Within r²SCAN, MnGa (space group P4/mmm, #123) (keeping the TiGa lattice) is found to have a density of electronic states g(E) within roughly 0.2 eV on either side of the Fermi level of 0.591 states/eV per atom, a mean carrier speed at the Fermi energy of 5.166 10⁵ m/s, a spin polarization near the Fermi level of -41.52 % and a largest local magnetic moment (spin contribution) of 3.686 μ_B.
Within LDA, Ni2GeSi (space group P2_1/m, #11) ((100) biaxial strain, ε = +0.8%) is found to have a density of electronic states g(E) within roughly 0.2 eV on either side of the Fermi level of 0.299 states/eV per atom.